crystal & symmetry & case & method & result \\
\hline
V2Mo & - & (110) film, about 11 Å thick, with Si for the outermost V & DFT-PBEsol & avg. NN distance r$_{NN}$ 2.535 Å; thickness between the outermost atoms 8.393 Å; distance from a substituent to the closest unsubstituted atom of the slab 2.518 Å \\
cesium tetrafluoroarsenite & C2 & (100) facet, 7.6 Å thin film & DFT-HSE06 & avg. NN distance r$_{NN}$ 2.012 Å; film thickness measured between the outermost atomic centers 6.009 Å; shortest nearest-neighbor distance 1.747 Å \\
BaAu2InSn & P4/nmm & (110) surface, 4.9 Å film & DFT-r2SCAN & avg. NN distance r$_{NN}$ 2.872 Å; film thickness measured between the outermost atomic centers 3.102 Å; shortest nearest-neighbor distance 2.719 Å \\
Sr$_3$SeTe$_2$ & Immm & (001) facet, 20.6 Å thin film & DFT-HSE06 & avg. NN distance r$_{NN}$ 3.204 Å; film thickness measured between the outermost atomic centers 18.76 Å; shortest nearest-neighbor distance 3.044 Å \\